Computed values

Formula  Symmetry  Case  Functional  Remark  Result
ScSeF  C2/m  -  HSE06+D3  -  lattice parameter a 9.401 angstrom; lattice parameter b 3.738 angstrom; c-axis length 6.385 angstrom; density ρ 4.428 g/cm³; mean nearest-neighbour distance 2.335 angstrom; interaxial angle β in the conventional cell 107.1 deg
CoIr3Sb4TeSe3  R3  -  PET-OMat-S (machine-learned potential)  -  isotropic shear modulus μ (Hill approximation) 66.38 GPa; polycrystalline Young's modulus (Hill) 167.5 GPa; elastic constant C11 209.2 GPa; elastic constant C12 80.10 GPa; elastic constant C13 72.86 GPa; elastic constant C33 186.3 GPa
Mg3ZnSe4  P-43m  -  MACE-MPA-0 (machine-learned potential)  without LO-TO splitting  top zone-centre optical mode 268 cm^-1
InBPSb  R3m  -1.5% uniaxial strain along [0001]  PBEsol on HSE06 bands with spin–orbit coupling  doubtful  longitudinal hole mobility μ_h (along the stress, T = 300 K) 400.2 cm²/(V s)
GaIn3Sb4  P-43m  -  optB88-vdW  -  theoretical band gap E_g 0.00 eV
CsBrF2  R-3m  +1.5% isotropic strain within the (0001) plane  MACE-MPA-0 (machine-learned potential)  -  volume 25.6 Å3/atom
Mg2TeO5  Cmcm  -  r2SCAN  -  heat of formation -2.08 eV/atom
PbSiGe2  Pmm2  -  LAK  -  heat of formation 0.26 eV/atom
BeCd4Te5  R3m  -  r2SCANh+SOC  -  volume 32.5 Å3/atom
Li2PbI4  C2/m  -  r2SCAN  without LO-TO splitting  top zone-centre optical mode 305 cm^-1
Al5PAs4  I-4  -  r2SCAN  -  lowest zone-centre optic mode frequency (negative when imaginary) 123.3 cm^-1; Tr(κ_L)/3 at room temperature 54.37 W/m-K; basal-plane (⊥ c) lattice thermal conductivity at room temperature 54.85 W/m-K; lattice thermal conductivity κ_L along c at room temperature 53.42 W/m-K; mean phonon thermal conductivity κ_ph at room temperature, excluding phonon-isotope scattering 54.37 W/m-K
β-Al3Y  R-3m  -  rSCAN  doubtful: it includes the strain energy of another functional's geometry  structural energy difference relative to the P63/mmc form 8.17 meV/atom
Al2InP3  I-4m2  at 2 GPa  HSE06  -  theoretical band gap E_g 2.22 eV
PtNiCuAl3  P4mm  -  HSE06  -  bulk modulus B 160 GPa
SnGe3Si6  Imm2  +1.5% biaxial strain in the (100) plane  r2SCAN  -  longest center-to-vertex distance in the Ge coordination polyhedron 2.605 angstrom; relative change in the (100) interplanar spacing -0.630 %
AlInSc2N4  Pm  -  PBEsol  -  m_e* 0.25 m_e
Ga2CuLiSe2S2  C2  +2.4% isotropic strain within the (010) plane  r2SCAN  -  energy difference ΔE with respect to the unstrained lattice 5.024 meV/atom; direction-averaged in-plane stress σ_ip (positive for tension) 1.567 GPa
Al4Ga2AsSb5  P3m1  -  PBEsol  without LO-TO splitting  top zone-centre optical mode 350 cm^-1
GeSH2  Cm  -  optB86b-vdW  without LO-TO splitting  top zone-centre optical mode 4238 cm^-1
ZrKCsF6  P312  -  MS-PBEl  -  heat of formation -3.36 eV/atom
Cr4NbTi  F-43m  -  PBEsol  -  lowest zone-centre optic mode frequency (negative when imaginary) 208.8 cm^-1
Pt3Co  C2/m  -  PET-OMat-S (machine-learned potential)  -  bulk modulus B 214 GPa
In3AlN2PAs  P1  -3% axial strain in the [001] direction  PET-MAD-S 1.6 (machine-learned potential)  -  energy difference ΔE with respect to the unstrained lattice 6.588 meV/atom; σ_uniaxial (tensile > 0) -3.648 GPa
Rb2SF4Br2  I4/mmm  -  SevenNet-l3i5 (machine-learned potential)  -  isotropic shear modulus μ (Hill approximation) 3.90 GPa; polycrystalline Young's modulus (Hill) 10.63 GPa; elastic constant C11 24.88 GPa; elastic constant C12 5.59 GPa; elastic constant C13 9.39 GPa; elastic constant C33 17.98 GPa
Rb4Sr4AsPBi2  I4mm  -  r2SCAN  doubtful  harmonic average of the effective mass of holes over crystal directions 0.941 m_e
HfZrBa2O6  P4/mmm  -  HSE06  -  volume 14.6 Å3/atom
Hg3SeTe2  Imm2  -  MS2  -  theoretical band gap E_g 0.00 eV
B3PAsSb  P3m1  -  HSE06  -  theoretical E_g (direct) 2.306 eV
Zn6ZrSc  P-6m2  -  r2SCAN  -  heat of formation -0.33 eV/atom
SnSrSeO6  P312  -  r2SCAN+D3(BJ)  -  heat of formation -1.73 eV/atom
CaAg2Se2  I4/mmm  on the lattice of SrAg2Se2  HSE12s  -  strong-absorption onset (α = 10 μm⁻¹) 1.983 eV; reflectance R at λ = 589 nm 33.04 %; 589 nm refractive index 3.582; 589 nm extinction coefficient 0.635; 193 nm refractive index 2.060; 193 nm extinction coefficient 1.714
SrBaTeBr2  P2/m  -  TASK  -  m_e* 0.62 m_e